DFT results

## bare Si(100), with buckled dimers (p(2×2)), surface Si atom (bonded to 3 Si, and to Al of the adsorbate; 0.4 Å below the adsorbate-free surface's top heavy atom) beside intact adsorbed AlCl3, coverage 0.85 per nm²
r²SCAN ΔSCF on r²SCAN+rVV10 geometries results
remark: its lab check passed, but had no case like this
silicon 2p3/2 ionisation energy referred to the adsorbate-free surface's vacuum level after calibration against a single measured line: 104.15 eV
Si 2p3/2 binding energy shift relative to the substrate peak: -0.10 eV
Si 2p3/2 core-level shift excluding final-state screening, relative to the same line of the substrate: -0.17 eV
final-state term of ΔEB(Si 2p3/2) relative to the substrate peak: 0.07 eV

## (101) face of alpha-cristobalite SiO2 carrying 4.9 hydroxyls per square nanometre as single silanols, Si atom (in a molecule with no bond to the surface; bonded to 3 H and N) of intact adsorbed SiH3(NiPr2), 0.61 nm⁻² coverage
HSE06 ΔSCF on r²SCAN+rVV10 geometries results
remark: its lab check passed, but had no case like this
silicon 2p3/2 ionisation energy referred to the adsorbate-free surface's vacuum level after calibration against a single measured line: 106.77 eV
Si 2p3/2 binding energy shift relative to the substrate peak: -1.92 eV